{"compound": "Cu_5 cluster on Si(111):H with each top-layer Si atom bonded to one H", "system": "lowest heaped or upright form", "method": "r²SCAN+rVV10", "shortest Cu-Cu distance in the cluster [Å]": 2.37, "minimum distance to surface H atoms [Å]": 1.59, "q_B(cluster) [e]": 0.02, "cluster net spin magnetic moment from Hirshfeld analysis [μ_B]": 0.0, "adhesion energy of the cluster to the support, without cluster relaxation energy (positive = attractive) [eV]": 3.88}
{"compound": "Cr-doped wurtzite AlN with Cr on 4.17% of cation sites", "system": "stress-free, one quasi-random Al46Cr2N48 cell", "method": "hybrid DFT (HSE06)", "remark": "the same calculation in r2SCAN+rVV10 missed its lab check", "in-plane optical dielectric constant (perpendicular to c)": 4.28, "ε_∞,∥": 4.48}
{"compound": "bare Ru(0001)", "system": "full inhibitor layer of chlorotrimethylsilane (bound by SiMe3Cl → SiC3H8Cl* + ½ H2), 1.57 nm² cell, 1.9 molecules per nm²", "method": "r²SCAN+rVV10", "remark": "a denser layer of further products may form; a molecule has in effect broken; another form might fill its gaps; other bonds change too", "largest pinhole diameter after desorption of the least strongly bound molecule [Å]": 6.0}
{"compound": "H at an interstitial site in amorphous In-Ga-Zn oxide (In:Ga:Zn = 1:3:2 at. ratio)", "system": "168-atom sample no. 3", "method": "r²SCAN + transition-state theory", "remark": "a learned potential made the glass; not checked against measurements", "D_H/D_D at 100 °C": 3.3, "D_H/D_D at 200 °C": 2.4, "D_H/D_D at 300 °C": 2.0, "D_H/D_D at 400 °C": 1.8}